DFT results

When a neutral Al-site vacancy (VAl) in Al$_2$Se$_5$ (C2/m, #12) (simulation box of 42 atoms) is calculated with r2SCAN+D3(BJ) (remark: doubtful: the moment doesn't fit the electron count, so bands are partly filled on this k-mesh), the total magnetic moment per cell is 0.745 μ_B and the maximum atom-resolved spin moment is 0.079 μ_B. When a Sn-for-Sb substitution (SnSb) (site 1 of 4) in Al$_7$P$_2$AsSb$_4$ (R3m, #160) (substitution level 1/16) is calculated with LDA (remark: doubtful: the moment doesn't fit the electron count, so bands are partly filled on this k-mesh), the total magnetic moment per cell is 0.556 μ_B and the maximum atom-resolved spin moment is 0.177 μ_B. When a Mo-for-Hf substitution (MoHf) (site 1 of 2) in CaHf$_4$S$_8$ (R-3m, #166) (substitution level 1/8) is calculated with HISS (remark: doubtful), the total magnetic moment per cell is 2.003 μ_B and the maximum atom-resolved spin moment is 1.894 μ_B. When a neutral Co-on-Ti antisite (next to 4 Co, 1 Rh and 9 Ti) in Ti4RhCo (P4/mmm) (24-atom cell) is calculated with LDA (remark: doubtful), the total magnetic moment per cell is 0.001 μ_B. When a neutral Cs self-interstitial (Cs$_{\mathrm{i}}$) in CsLiTeCl$_6$ (P312, #149) (simulation box of 27 atoms) is calculated with PBEsol (remark: doubtful: the moment doesn't fit the electron count, so bands are partly filled on this k-mesh), the total magnetic moment per cell is 0.858 μ_B and the maximum atom-resolved spin moment is 0.107 μ_B. When a S-for-F substitution (SF) in LiF$_2$H (R-3m, #166) (substitution level 1/16) is calculated with mBJ, the total magnetic moment per cell is 1 μ_B and the maximum atom-resolved spin moment is 0.769 μ_B. We ran HSE06 on a Si-for-Al substitution (SiAl) in L12 uranium trialuminide (substitution level 1/24) (remark: not the ground state; doubtful) and found that its total magnetic moment per cell is 23.61 μ_B. We ran LDA on a Si-for-P substitution (SiP) (next to 4 Al) in In$_2$Al$_5$P$_3$As$_4$ (R3m, #160) (substitution level 1/9) (remark: doubtful: the moment doesn't fit the electron count, so bands are partly filled on this k-mesh) and found that its total magnetic moment per cell is 0.896 μ_B and its maximum atom-resolved spin moment is 0.234 μ_B. We ran HSE06 on a Ge-for-Ga substitution (GeGa) (site 3 of 5) in Ga$_5$Al$_2$P$_3$Sb$_4$ (Cm, #8) (substitution level 1/15) (remark: doubtful) and found that its total magnetic moment per cell is 0.500 μ_B and its maximum atom-resolved spin moment is 0.022 μ_B. When a neutral Zr vacancy in vacancy-ordered double perovskite Rb2ZrCl6 (Fm-3m) (36-atom cell) is calculated with r2SCAN, the total magnetic moment per cell is 4 μ_B and the maximum atom-resolved spin moment is 0.624 μ_B. We ran PBEsol on a Bi-for-Ni substitution (BiNi) in wolframite-type nickel(II) molybdate (P2/c, #13) (substitution level 1/4) (remark: not the ground state) and found that its total magnetic moment per cell is 5 μ_B and its maximum atom-resolved spin moment is 1.416 μ_B. We ran PBEsol on a neutral Al-site vacancy (VAl) (site 3 of 5) in ordered Ga$_{0.125}$Al$_{0.875}$N (Amm2, #38) (simulation box of 48 atoms) (remark: doubtful) and found that its total magnetic moment per cell is 0.398 μ_B and its maximum atom-resolved spin moment is 0.042 μ_B.